DFT results

When the (100) face of FeLiO3 in Pnna (slab thickness = 4.8 Å) is calculated with GGA-PBEsol (remark: not the ground state), the net magnetic moment is 0.47 μB per atom.
We ran GGA-PBEsol on BiGaPd2Ti2 in I-42d and found that its elastic Debye temperature is 287.8 K.
When Ti_V in VCaB4 in P6/mmm (1-in-4 replacement) is calculated with mBEEF, the substitution energy is -0.85 eV.
When Rh2ScSi2 in I4/mmm is calculated with GGA-PBEsol, the volume is 15.3 Å³ per atom.
We ran GGA-PBEsol on FePt4Ni3 in I4/mmm (remark: without LO-TO splitting) and found that its highest zone-center phonon frequency is 260 cm⁻¹.
We ran r²SCAN on Fe_Ni in Co2NiS4 in I41/amd (1-in-4 replacement) and found that its density of states within about 0.4 eV of the Fermi level is 0.568 states/eV per atom.
When Br_i (q = 0) in TiRb2Br6 in Fm-3m (36-atom simulation cell) is calculated with r²SCAN (remark: doubtful), the calculated widest gap near the Fermi level is 1.252 eV.
When the (100) face of AgCsS3 in C2/c (slab thickness = 11.2 Å) is calculated with MACE-MPA-0 (machine-learned potential), the surface energy is 0.29 J/m².
When Rh6SrAs4 in P-6m2 is calculated with rev-vdW-DF2, the density of states within about 0.4 eV of the Fermi level is 0.494 states/eV per atom.
We ran PBEsol+DMFT on VTeI in P21/m and found that its calculated band gap is 0.00 eV.
We ran r2SCAN+SOC on the (0001) face of Pt6Y2P in R-3m (slab thickness = 5.7 Å) (remark: doubtful) and found that its density of states within about 0.2 eV of the Fermi level is 0.342 states/eV per atom.
We ran GGA-PBEsol on Bi2LaBa7Se4 in Pm (close dopant pair) and found that its density of states within about 0.4 eV of the Fermi level is 0.724 states/eV per atom and its interaction energy of the pair (negative for attraction) is -0.103 eV.